Computed values

According to DFT (r2SCAN), Ga substituting for Pt in PtPd3 [P-6m2] (1 in 9) has a substitution energy of -1.82 eV.
According to hybrid DFT (HSE06), the (11-20) surface of TaWMo4Al2 [R-3m] (8.9 Å film) (remark: doubtful: it includes the strain energy of another functional's geometry) has a surface formation energy of 2.53 J/m2.
According to DFT-PBEsol, As substituting for Sb in ZrPd2Sb [P63/mmc] (1 in 8) has a density of states within about 0.4 eV of the Fermi energy of 0.558 states/eV per atom.
According to PET-OMAD-S (machine-learned potential), a neutral aluminum antisite on the ruthenium site (site 2 of 3) in Ti₂Ru₃Ir₃Al₄ intermetallic [No. 44] (24-atom cell, chemical potentials of the pure elements) has a formation enthalpy of 1.38 eV.
At the DFT (r2SCAN) level, a bromine dopant on a tellurium site (site 2 of 2) in Sc₄GeTe₃ [No. 65] (on 1 of 12 sublattice sites) shows a substitution energy of 0.47 eV.
According to LDA (VWN), U2OsAl3 [P63/mmc] has a net magnetic moment μ of 0.63 Bohr magnetons per atom.
At the DFT (r2SCAN) level, a ruthenium dopant on a beryllium site in zinc-blende BeSe [No. 216] (on 1 of 27 sublattice sites) shows a total magnetic moment per cell of 2 Bohr magnetons and a max. atomic spin moment ms of 1.323 Bohr magnetons.
At the hybrid DFT (HSE06) level, ZrMnIn3 [P2/m] (remark: not the ground state) shows a net magnetic moment μ of 0.83 Bohr magnetons per atom.
According to DFT-PBEsol, the (10-10) facet of titanium zinc telluride Ti₆ZnTe₂ [No. 189] (film 12.2 angstroms in thickness) has a density of states within about 0.2 eV of the Fermi energy of 1.359 states/eV per atom.
At the DFT (r2SCAN) level, the ordered In₀.₅Al₀.₅P₀.₂₅As₀.₇₅(11-20) surface [No. 156] (film 10.3 angstroms in thickness) shows an ionisation energy of 5.35 eV.
At the DFT (LDA) level, GaAl₇N₇As [No. 6] shows a theoretical energy gap between occupied and unoccupied states of 0.000 eV.
According to hybrid DFT (HSE06), HgZn5S3Se3 [Pm] has a theoretical largest energy gap near the Fermi level of 2.080 eV and a theoretical energy gap between occupied and unoccupied states of 2.080 eV.
At the DFT (r2SCAN) level, the (110) facet of Au₄Al₃ intermetallic [No. 139] (film 4.9 angstroms in thickness) shows a surface formation energy of 0.66 J/m2.
At the PET-MAD-S 1.6 (machine-learned potential) level, Sr substituting for Ba (18-fold site) in Ba3Ga5 [P63/mmc] (1 in 12) shows a substitution energy of 0.39 eV.
At the SG4 level, the titanium tantalum tungsten nitride Ti₂TaW₂N₅ [No. 156] shows a density of states within about 0.4 eV of the Fermi energy of 0.436 states/eV per atom.
According to DFT (r2SCAN), a neutral arsenic antisite on the gallium site (site 3 of 5) in Ga₅AlP₅As [No. 156] (48-atom simulation cell) has an average displacement of first-nearest-neighbor atoms away from the defect site of 0.124 Å and a displacement d_max of the most displaced host atom of 0.153 Å.
At the vdW-DF2 level, the potassium palladium hydride KPdH [No. 63] shows a conduction-band effective mass of 0.47 m_0.
At the OFR2 level, a neutral barium-site vacancy in ordered Ba₀.₇₅Sr₀.₂₅Au [No. 229] (32-atom simulation cell) shows a density of states within about 0.4 eV of the Fermi energy of 0.719 states/eV per atom.
According to HSEsol, an isolated sheet of InSbO₃ [No. 148] (2 layers thick) has an ionisation energy of 6.25 eV.
According to DFT-PBEsol, Co2Pt4Ni3 [C2/m] (remark: without LO-TO splitting) has a highest Γ-point phonon frequency of 272 cm-1.
At the DFT-PBEsol level, WRu3Ge4 [R3] shows a volume per atom of 14.3 Å3/atom.
At the DFT-PBEsol level, the (100) facet of Ir₂CoZn intermetallic [No. 119] (film 3.7 angstroms in thickness) shows a net magnetic moment μ of 0.24 Bohr magnetons per atom.
At the HISS level, the ordered YSc₁.₅Ga₀.₅N₃(100) surface [No. 12] (film 6.9 angstroms in thickness) shows an ionisation energy of 3.74 eV.
At the DFT (r2SCAN) level, a neutral tin-site vacancy in PtPdSn₄ intermetallic [No. 123] (24-atom simulation cell) shows a density of states within about 0.4 eV of the Fermi energy of 0.371 states/eV per atom.